Computed values

crystal & functional & E_v(film) - E_v(substrate) [eV] & E_c(film) - E_c(substrate) [eV] \\
\hline
C2/m Al2O3(100) on P63/mmc WSe2(0001) & r²SCAN+rVV10 with HSE06 band edges & -2.72 & 2.51 \\
trigonal CaMg2Bi2 (0001) on hexagonal WS2 (0001) & r²SCAN+rVV10 with HSE06 band edges & 1.79 & 0.857 \\
trigonal Te (10-10) on cubic BaF2 (110) & r²SCAN+rVV10 with HSE06 band edges & 4.45 & -3.97 \\
Pnma Ca3SiO(110) on Pbam Pb3O4(110) & r²SCAN+rVV10 with HSE06 band edges & 1.70 & 0.509 \\
orthorhombic CaTiO3 (010) on cubic NaCl (100) & r²SCAN+rVV10 with HSE06 band edges & 0.248 & -2.51 \\
P3221 SiO2(10-10) on Ima2 Ca2Al2O5(010) & r²SCAN+rVV10 with HSE06 band edges & -1.47 & 1.11 \\
cubic YNiSb (100) on tetragonal FeF2 (001) & r²SCAN+rVV10 with HSE06 band edges & 1.75 & -1.56 \\
orthorhombic BaTiO3 (100) on cubic InP (100), fit 2 & r²SCAN+rVV10 with HSE06 band edges & -2.07 & 0.0663 \\